First-principles data

Q: What does DFT-PBEsol give for the band of the C-H stretch of CH3 bonded to O (one mode per cell) at the reacting site after the step O-H* + Hf(OMe)4 → O-Hf(OMe)3* + MeOH on hydroxyl-terminated α-Al2O3(0001) (15.3 μ-OH/nm²) (1.4 nm² per periodic cell) (remark: not checked against measurements; the product may have lower forms)?
A: The IR intensity per cell from the dynamic dipole normal to the surface is 8.5 km/mol.

Task: estimate the rev-vdW-DF2 result for the band of the C-H stretch of CH3 bonded to N (the higher in wavenumber of 2 such; 2 modes per cell) at the reacting site after the step N-H* + SiMe2(NMe2)2 → N-SiMe2(NMe2)* + HNMe2 on β-Si3N4(0001) surface terminated with 6.0 NH2 and 6.0 NH per nm² (1.5 nm² per periodic cell) (remark: not checked against measurements; the product may have lower forms).
Answer: IR intensity per cell from the dynamic dipole normal to the surface 3.6 km/mol

Q: What does DFT-PBEsol give for the band of the antisymmetric Si-H stretch of SiH3 bonded to Si (4 modes per cell) at the reacting site after the step Si2H6(g) → SiH3* + SiH3* (at the two atoms of one dimer (bare Si and bare Si)) on otherwise H-covered Si(001)-2×1 (2.4 nm² cell) (remark: not checked against measurements; the product may have lower forms)?
A: The IR intensity per cell from the dynamic dipole normal to the surface is 14 km/mol.

Task: estimate the DFT-PBEsol result for the band of the in-plane vibration of H bonded to three Mo (the higher in wavenumber of 2 such; one mode per cell) at the reacting site before the step Cl* + H* → HCl (earlier: HCl dissociates at a bond to H) on bare Mo(110) (1.1 nm² cell) (remark: not checked against measurements).
Answer: IR intensity per cell from the dynamic dipole normal to the surface 0.1 km/mol

Q: What does r2SCAN+rVV10 give for the band of the Ge-H stretch of GeH bonded to Ge and two Si (one mode per cell) at the reacting site after the step Si-H* + Hf(NMe2)4 → Si-Hf(NMe2)3* + HNMe2 on Si0.5Ge0.5(100)-(2×1) at 1 ML H coverage (one H on each dimer atom) (1.2 nm² per periodic cell) (remark: not checked against measurements; this method's intensities are noisy on Si and Ge, and weak ones by twofold or more; one random arrangement of the alloy; the product may have lower forms)?
A: The IR intensity per cell from the dynamic dipole normal to the surface is 20 km/mol.

Q: What does rev-vdW-DF2 give for the band of the bend of GeH bonded to two Ge (the higher in wavenumber of 2 such; one mode per cell) at the reacting site after the step GeH3* → GeH* + H2(g) (at the two atoms of one dimer (Ge-GeH3 and Ge-H)) on H/Ge(001)-(2×1) (fully covered apart from the reacting sites) (2.6 nm² per periodic cell) (remark: not checked against measurements; the product may have lower forms)?
A: The IR intensity per cell from the dynamic dipole normal to the surface is 1.0 km/mol.

Task: estimate the DFT-PBEsol result for the band of the antisymmetric deformation of CH3 bonded to N (the lower in wavenumber of 2 such; 2 modes per cell) at the reacting site after the step SiMe3(NMe2) → SiMe3* + NMe2* on bare (-111) surface of monoclinic HfO2 (1.3 nm² per periodic cell) (remark: not checked against measurements; the product may have lower forms).
Answer: IR intensity per cell from the dynamic dipole normal to the surface 4.1 km/mol

Q: What does DFT-PBEsol give for the band of the O-H stretch of hydrogen-bonded OH2 bonded to Ga (the 5th highest in wavenumber of 5 such; one mode per cell) on (3 OH + H2O)/GaN(0001) with one adsorbate atop every surface Ga (1.0 nm² per periodic cell) (remark: not checked against measurements; the slab has an unscreened polarization field; rough, from few k-points)?
A: The I_IR per cell (in-plane, x + y) is 6000 km/mol.

Task: estimate the DFT-PBEsol result for the band of the Si-O stretch of OH bonded to Hf and Si (mixed with the motion of the slab's own bonds; one mode per cell) at the reacting site after the step O-H* + Hf(OMe)4 → O-Hf(OMe)3* + MeOH on α-cristobalite SiO2(101) with 4.9 single silanols per nm² (1.6 nm² cell) (remark: not checked against measurements; the product may have lower forms; rough, from few k-points).
Answer: I_IR per cell (in-plane, x + y) 170 km/mol

Task: estimate the r2SCAN+rVV10 result for the band of the rock of CH3 bonded to Si (mixed with the rock of NH2 bonded to Al; the 2nd highest in wavenumber of 3 such; 2 modes per cell) at the reacting site after the step N-H* + SiMe3(NMe2) → N-SiMe3* + HNMe2 on AlN(10-10) surface with each top-layer Al capped by one NH2 and each top-layer N by one H (0.9 nm² per periodic cell) (remark: not checked against measurements; the product may have lower forms).
Answer: IR intensity per cell from the dynamic dipole normal to the surface 5.3 km/mol

Q: What does DFT-PBEsol give for the band of the O-H stretch of OH bonded to two Ta (the higher in wavenumber of 2 such; one mode per cell) on Ta2O5 (amorphous, surface OH: 4.7 nm⁻²) (1.3 nm² per periodic cell) (remark: not checked against measurements; one small patch, and a learned potential made the glass; rough, from few k-points)?
A: The I_IR per cell (in-plane, x + y) is 27 km/mol.

Task: estimate the DFT-PBEsol result for the band of the bend of OH bonded to Ga (mixed with the bend of OH bonded to two Ga; the 3rd highest in wavenumber of 4 such; one mode per cell) on hydroxylated (010) surface of β-Ga2O3 with terminal and bridging OH densities of 5.8 and 5.8 nm⁻² respectively (1.4 nm² per periodic cell) (remark: not checked against measurements; rough, from few k-points).
Answer: I_IR per cell (in-plane, x + y) 340 km/mol

Q: What does rev-vdW-DF2 give for the band of the wag of NH2 bonded to N and Ru (one mode per cell) at the reacting site after the step N2H4 → NHNH2* + H* (N2H4 dissociates at a bond to H) on clean Ru(0001) (1.0 nm² per periodic cell) (remark: not checked against measurements; the product may have lower forms)?
A: The IR intensity per cell from the dynamic dipole normal to the surface is 22 km/mol.